formula, symmetry, system, method, remark, result
ZrHfO4, "Pc, no. 7", "pair made of Y at the Hf position and La at the Zr position, polar orthorhombic phase, Hf and Zr in alternate (001) planes, charge -1, spin 1/2, about C1 symmetry, nucleus: O with 1 Hf at 2.06 Å, 1 O at 2.08 Å, 1 Zr at 2.13 Å and 1 La at 2.33 Å, with the most spin", r2SCAN on HSE06 geometries, this charge is never the stable one, nuclear quadrupole coupling constant of ¹⁷O -8.24 MHz; spin density integrated over the atom's Voronoi cell 0.491 electrons
monoclinic HfO2, "P21/c, no. 14", "pair made of Nb at the Hf position and Lu at the Hf position, charge -1, spin 1/2, about C1 symmetry, nucleus: O with 1 Nb at 2.02 Å and 2 Hf at 2.07 to 2.12 Å, 2.02 Å from the atom with the most spin", r2SCAN on HSE06 geometries, "the sign means little, as η is near 1", nuclear quadrupole coupling constant of ¹⁷O -1.41 MHz
α-Al2O3, -, "Mo at an interstitial site, charge +1, spin 1/2, about Ci symmetry, nucleus: O with 4 Al at 1.88 to 2.14 Å and 1 Mo at 2.12 Å, 2.12 Å from the atom with the most spin, mean of 2 alike", r2SCAN on HSE06 geometries, -, nuclear quadrupole coupling constant of ¹⁷O 1.63 MHz; spin density integrated over the atom's Voronoi cell 0.036 electrons
monoclinic ZrO2, P21/c, "Al on Zr's site next to interstitial F, charge -1, spin 1/2, about C1 symmetry, nucleus: O with 3 Zr at 2.05 to 2.11 Å, 4.6 Å from the atom with the most spin", r2SCAN on HSE06 geometries, this charge is never the stable one, nuclear quadrupole coupling constant of ¹⁷O -0.67 MHz; spin density integrated over the atom's Voronoi cell 0.022 electrons
rutile SnO2, -, "Mn at the Sn position, charge +1, spin 2, about C2v symmetry, nucleus: O with 1 Mn at 1.92 Å and 2 Sn at 2.09 to 2.11 Å, 1.92 Å from the atom with the most spin, mean of 4 alike", r2SCAN on HSE06 geometries, -, nuclear quadrupole coupling constant of ¹⁷O 5.49 MHz; spin density integrated over the atom's Voronoi cell 0.077 electrons
MgO, "Fm-3m, no. 225", "pair made of Ti at the Mg position and N at the O position, charge 0, spin 1/2, about C4v symmetry, nucleus: O with 5 Mg at 2.12 to 2.14 Å and 1 Ti at 2.20 Å, 2.2 Å from the atom with the most spin", r2SCAN on HSE06 geometries, -, nuclear quadrupole coupling constant of ¹⁷O -0.13 MHz; spin density integrated over the atom's Voronoi cell -0.001 electrons